PBE+D3(BJ) run on SnPtS2Se2 (C2/m, #12) finished: cell parameter a = 12.87 angstrom, cell parameter along the b axis = 3.684 angstrom, c = 6.381 angstrom, mass density = 6.619 g/cm3, nearest-neighbor distance averaged over all atoms = 2.486 angstrom, conventional-cell β = 117.2 °